Compound  Space group  Method  Hull distance [meV per atom]  Cohesive energy per atom [eV/atom]  Crystallographic density D_x [g/cm^3]  Formation energy per atom including spin-orbit coupling [eV/atom]
KEuHgBi  F-43m  r2SCAN+rVV10  21  2.33  7.76  -0.679